Simulation summary

Calculations on the (110) surface of CoV [Pm-3m] (12.1 Å film) with rev-vdW-DF2 yield a magnetic moment of 0.6 μB/atom.
Calculations on a Ga atom occupying a B lattice site in YB [R3̄m] (sublattice concentration 1/14) with r2SCAN+SOC yield a density of states within about 0.4 eV of the Fermi level of 0.692 states/eV per atom.
Calculations on In₄GaP₄Sb (100) [Imm2] (slab thickness = 8.4 Å) with PBEsol yield an ionization potential of 4.6 eV.
With PBEsol, we obtain for PtAu₄Ag₄ (110) [I4/mmm] (slab thickness = 12.1 Å) a work function of 4.9 eV.
Calculations on CdHgIn₈Sb₈Se₂ [Cm] with HSE12 (remark: doubtful: it includes the strain energy of another functional's geometry) yield an energy of mixing from CdIn4Sb4Se and HgIn4Sb4Se in the R3m structure of -0.819 meV/atom.
With PET-OMat-S (machine-learned potential), we obtain for Hf₄FeSi [P4/mcc] a formation energy of -0.4 eV/atom.
Calculations on InNbO₄ [C2] with r²SCAN yield a density of 6.182 g/cm³, a mean distance to the nearest neighbour of 1.955 Å, a lattice constant a of 9.696 Å, a lattice constant b of 11.59 Å, a lattice constant c of 7.083 Å and a β of the conventional cell of 132.8 °.
With LDA, we obtain for GaS (100) [Pnnm] (slab thickness = 10.4 Å) an electron affinity of 4.5 eV.
With MACE-MPA-0 (machine-learned potential), we obtain for ScTi₄In₅ [P4/mmm] a lowest optical phonon at the zone centre (negative if imaginary) of 46.74 cm⁻¹.
With PBEsol, we obtain for La₃Cu₄P₄O₂ (101) [I4/mmm] (slab thickness = 11.8 Å) a work function of 4.2 eV.
With HSE06, we obtain for neutral Ge on the Se site in LaYGeSe [R3m] (28 atoms per supercell, pure elements as reference) (remark: doubtful: it includes the strain energy of another functional's geometry) a formation energy of 3.6 eV.
Calculations on BaNbNiAs2 [I-4m2] with HSE06 yield a density of states within about 0.4 eV of the Fermi level of 0.513 states/eV per atom.